Computed values

compound, space group, case, theory, remark, result
"Si(100)-(2×1), with one H on each dimer atom, then modified (added HF: 3.4 per nm²)", -, "recoil ejection of H from the surface, kick along the outward normal to the H atom, which has 1 H-Si bond to the surface and lies 1.92 Å below the highest atom, 1.18 nm² cell at 0 K", r2SCAN molecular dynamics, this method missed its lab check on differences between elements' cohesive energies, threshold recoil energy 3.61 eV; recoil threshold energy normalised by the frozen-atom removal energy 1.03
TiN(111) with a complete NH monolayer at the would-be N positions, -, "surface N atom (bonded to H and 3 Ti, and to B of the adsorbate; donating 2 H bonds to N; 0.2 Å above the adsorbate-free surface's top heavy atom) beside intact adsorbed BF3, coverage = 1.08/nm2", RPBE ΔSCF on r2SCAN+rVV10 geometries, "its lab check passed, but had no case like this; an idealized termination", "N 1s binding energy (referenced to the Fermi level, calibrated to one measured line) 397.12 eV; ΔE_B(N 1s) relative to the substrate line -0.10 eV"
an interstitial O at the 180° domain wall on (100) in polar orthorhombic (Pca21) Hf0.5Zr0.5O2, -, "with the tetragonal pattern reversed and the polar layers in register, cations ordered in planes that alternate along c, charge -2, defect at (0, 0, 0.5) of the non-polar parent's cell, one defect per 51 Å² of wall, wall moving with oxygen crossing the cation plane", PBEsol on r2SCAN+rVV10 geometries, not checked against measurements, pristine-wall migration barrier for the same area of wall 0.116 eV
a Si dangling bond (backed by three Si) near the interface of HfSiO4 on Si(001), -, "0.5 Å into the Si from interface 2, the lower (001) face of Si against HfSiO4, total charge +1, reaction: Si-H → bare Si + H in a nearby bond", DFT-r2SCAN, one path at one site in one model; the same calculation in HSE06 missed its lab check, "saddle-point energy relative to the isolated neutral passivated site and a hole at the top of the Si valence band 2.38 eV; relative energy of the final state, referenced to the neutral passivated site and a Si VBM hole 1.88 eV"
V_O + 2 H near the a-HfO2/a-Al2O3 interface, -, at a depth of 0.1 Å in amorphous Al2O3 from interface 1, DFT-HSE06, one site in one model; the passivant doesn't stay bonded at the defect; the defect moves or rebonds away from this site; its depth differs with its charge, net spin moment of the cell at charge +4 0.00 μB
MoBr4_ads + H_ads → MoBr3_ads + HBr_ads on the Si termination of hexagonal MoSi2(10-11), -, -, harmonic transition-state theory on RPBE//rev-vdW-DF2, "the surface itself rearranges; only an estimate, as no saddle converged; further bonds break past the saddle", "lg(k_f/s⁻¹) at 200 °C, site-normalised, unit coverages -0.8; lg(k_f/s⁻¹) at 300 °C, site-normalised, unit coverages 1.9; lg(k_f/s⁻¹) at 400 °C, site-normalised, unit coverages 3.8; log10 of the site-normalized backward rate constant in s⁻¹ at unit coverages, 300 °C 6.8"
Al, Fm-3m, "solute Cu on the (111) surface, unreconstructed, with the B step (close-packed, with a triangular microfacet), on the vicinal (332) surface with terraces 13.1 Å wide, one Cu per 8.5 Å of step", DFT-PBEsol, the same calculation in r2SCAN+rVV10 missed its lab check, "step binding energy (most stable step site vs. most stable terrace site, positive if the step is favored) 0.17 eV; change in step line energy upon Cu segregation from the terrace to the step edge -20 meV/Å; base-10 logarithm of the occupation of the most favourable step site relative to the most favourable terrace site (dilute Boltzmann approximation, 25 °C) 2.9; base-10 logarithm of the occupation of the most favourable step site relative to the most favourable terrace site (dilute Boltzmann approximation, 200 °C) 1.8; base-10 logarithm of the occupation of the most favourable step site relative to the most favourable terrace site (dilute Boltzmann approximation, 400 °C) 1.3"
Cu_i near the SiO2/Si3N4 interface, -, "0.5 Å into the amorphous SiO2 from interface 2, bonded to 2 N + 2 O at charge +2, bonded to 1 N + 1 O + 2 Si at charge -1", DFT-HSE06, one site in one model; a metastable level; its depth differs with its charge; this method missed its lab check, "defect level (+1/0) above E_V of a-Si3N4 3.37 eV; trap depth below the conduction band of amorphous Si3N4, +1/0 transition 1.07 eV; defect level (+1/0) above E_V of a-SiO2 5.71 eV; trap depth below the conduction band of amorphous SiO2, +1/0 transition 1.77 eV"
α-cristobalite SiO2(101) with 4.9 single silanols per nm², -, "band of the antisymmetric Si-O stretch of O bonded to two Si and Y (one mode per cell) at the reacting site after the step Y-O-H* + HfCl4 → Y-O-HfCl3* + HCl (earlier: YCp3 binds at O-H and loses Cp as CpH, then H2O replaces the grafted group's Cp with OH, releasing CpH (twice)), 1.6 nm² cell", DFT-PBEsol, "such values missed their lab check in r2SCAN+rVV10; another conformer than in r2SCAN+rVV10; one OH had gained or lost an atom beforehand, which the equation doesn't show; the product may have lower forms", harmonic frequency 1006 cm^-1
orthorhombic hafnium oxide, "Pca21, No. 29", "substitutional F on the O site adjacent to substitutional Ti on the Hf site, charge 0, spin 1/2, on the O site with 3 Hf at a mean 2.10 Å, about C1 symmetry, nucleus: O with 1 Ti at 2.09 Å and 3 Hf at 2.11 to 2.22 Å, 2.09 Å from the atom with the most spin", r2SCAN on HSE06 geometries, the electron may be partly the host's own, ¹⁷O NQCC -0.76 MHz; Voronoi spin population of the atom 0.021 electrons
"hydrogen-occupied oxygen vacancy (one H) in a-In-W-Zn-O, metal atomic ratio In:W:Zn = 3:1:2", -, "total charge +1, r(H–In)₁ = 1.80 Å, r(H–In)₂ = 2.35 Å, r(H···O) = 2.79 Å to the nearest O", DFT-r2SCAN, a learned potential made the glass; this method's wavenumbers just missed their lab check, highest harmonic vibrational frequency of H 1475 cm^-1; net Bader charge of H -0.41 e
amorphous In-Ga-Zn oxide (In:Ga:Zn = 2:1:2), -, "H atom (of a hydroxyl; nearest O at 1.025 and 1.49 Å; its O has Ga at 1.99 Å (which has 4 O), In at 2.25 Å (5 O), In at 2.30 Å (6 O)) at interstitial H (charge -1; as a hydroxyl; nearest metals In at 2.6 Å, In at 2.7 Å, Ga at 2.7 Å, In at 2.8 Å and In at 3.0 Å)", LAK on r2SCAN geometries, "such values missed their lab check, which had only other elements; a learned potential made the glass; it may ionize in a larger cell; metals trap two of the electrons, and in HSE06 such forms are almost never as stable as charge +1; includes a lasting rearrangement of the glass", ²H quadrupole coupling constant C_Q 0.137 MHz; η (EFG) 0.13
the reaction SiH2* → SiH* + H* on Pt(111), -, -, rev-vdW-DF2, this method missed its lab check; the saddle is mainly another motion than the bond's breaking, reaction barrier measured from the adsorbed reactant 0.01 eV
Si substituting for Hf paired with an O vacancy at the 180° domain wall on (100) in polar orthorhombic (Pca2₁) HfO2, -, "reversed-tetragonal wall with registered polar layers, Q = 0, defect parts at (0, 0, 0) and (0.25, -0.25, 0.25) in the non-polar parent's cell, O on a 3-fold site, one defect per 51 Å² of domain wall, DW motion with oxygen crossing the cation layer", HSE06 on r2SCAN+rVV10 geometries, not checked against measurements, pristine-wall migration barrier for the same area of wall 0.097 eV
slab of GaN with SiO2-covered polar faces, -, N atom (bonded to 1 Si at 1.88 Å and 3 Ga at 1.91 to 1.97 Å; bonded to the added Si; 1.5 Å into the GaN from the interface at the Ga face (0001) of GaN) at a Ga dangling bond (backed by three N) with Si in place of the Ga (charge 0; 0.6 Å into the GaN from the interface at the Ga face (0001) of GaN) in a stack, PBEsol ΔSCF on HSE06 geometries, atoms' shifts narrowly missed their lab check; one small model of the interface, N 1s BE shift vs. the same atom without the defect 0.13 eV; initial-state component of the N 1s CLS vs. the same atom in the defect-free cell 0.22 eV; final-state contribution to the N 1s core-level shift relative to the same atom without the defect -0.09 eV
amorphous Ga-Zn-O with Ga:Zn = 2:1, -, "Ga atom (with a share of the trapped electrons; neighbours O at 1.88, 1.89 and 1.93 Å; nearest metal Ga at 2.56 Å; 1.65 Å from the defect) at an O vacancy (charge 0; the missing O was bonded to 2 Ga and 1 Zn; nearest metals Ga at 1.4 Å, Ga at 1.6 Å, Zn at 2.4 Å, Ga at 3.1 Å and Ga at 3.3 Å)", LAK ΔSCF on r2SCAN geometries, not checked against measurements; a learned potential made the glass, "Ga 2p chemical shift in binding energy, referenced to the average of all Ga sites in the defect-free film -0.38 eV"